Computed values

According to PBEsol, tetragonal PdAgAl₂ in No. 123 has an elastic stiffness constant C13 of 126.0 GPa, an elastic stiffness constant C33 of 141.4 GPa, an elastic stiffness constant C44 of 74.18 GPa, a ħω_p (directional average) of 7.213 eV, an in-plane Drude plasma frequency of 7.274 eV and an intraband plasma frequency ωp (E ∥ c) of 7.089 eV. At the r2SCAN level, MgCdZnS3 in R3m (+2% uniaxial strain along [11-20]) shows an ε(0) of 8. At the r2SCAN+rVV10 level, Ca3Sb2S4Te2 in R-3m (remark: without LO-TO splitting) shows a highest Γ-point phonon frequency of 317 cm^-1. According to PBEsol, Cu2ScAlSe4 in I-42m (+1.5% biaxial strain in the (001) plane) (remark: without LO-TO splitting) has a highest Γ-point phonon frequency of 340 cm^-1. At the PBEsol level, Mn3HgS3Te in Pmm2 (remark: not the ground state) shows a magnetic moment of 1.8 μB per atom. At the r2SCAN level, tetragonal LaCdAsO in No. 129 shows an atomic volume of 21 Å3/atom. According to PBEsol, trigonal MoVRuC in No. 164 has an atomic volume of 12 Å3/atom. At the PBEsol level, triclinic Zr₂TaNb₅S₁₂ in No. 1 shows a ΔHf of -1.2 eV per atom. According to MACE-MPA-0 (machine-learned potential), cubic TiVRhGa in No. 216 has an atomic volume of 14 Å3/atom. At the r2SCAN level, tetragonal IrCuGa₄ in No. 97 shows an electron-phonon resistivity at 300 K of 38 micro-ohm cm. At the HSE06 level, cubic ordered Mg₀.₂₅Cd₁.₇₅C in No. 215 (remark: doubtful: the cell and its end members may not have kept one structure) shows an energy relative to the composition-weighted average of Mg₂C and Cd₂C in their Fm-3m forms of -5.341 meV atom⁻¹. At the HSE06 level, cubic Gd₃GaC in No. 221 shows a ΔHf of -0.4 eV per atom. At the TM level, hexagonal MgRh₅ in No. 189 shows an atomic volume of 14 Å3/atom. At the WC level, hexagonal Zn₃Ag in No. 187 shows an atomic volume of 15 Å3/atom. According to PBEsol, tetragonal Zr₂Sn in No. 139 has an atomic volume of 22 Å3/atom. According to PET-OMat-S (machine-learned potential), Y6Sb3AsSe2 in C2 has an atomic volume of 27 Å3/atom. According to SevenNet-0 (machine-learned potential), cubic TiRu₂ in No. 227 has a ΔHf of -0.2 eV per atom. At the r2SCAN+D4 level, monoclinic Ca₂Zn₂S₃Se in No. 6 shows a hole effective mass (harmonic mean over directions) of 0.608 mₑ. At the HSE06 level, tetragonal Ir₃Ru in No. 123 shows an electronic density of states near the Fermi level (within about 0.2 eV) of 0.715 states/eV per atom and a mean carrier speed at the Fermi energy of 7.901 10⁵ m/s. According to PET-MAD-S 1.6 (machine-learned potential), trigonal CaBe₅As₄ in No. 164 has a lowest zone-center optical phonon frequency (negative if imaginary) of -220.2 cm^-1. At the HSE12s level, tetragonal AgCu₂InS₄ in No. 121 shows a calculated band-gap energy of 0.0 eV. At the MS1 level, PbCd2Se3 in Imm2 shows a ΔHf of -0.5 eV per atom. At the QSGW level, orthorhombic Li₂BaGeSe₂S₂ in No. 42 shows a calculated band-gap energy of 3.9 eV. At the PBEsol+D3(BJ) level, tetragonal AlBP₂ in No. 115 (-0.5% uniaxial strain along [110]) shows a calculated band-gap energy of 0.4 eV.